At the PBEsol level, Ga<sub>3</sub>Co(100) surface (P4<sub>2</sub>/mnm, tetragonal) (12.4-Å-thick slab) shows a work function of 4.54 eV.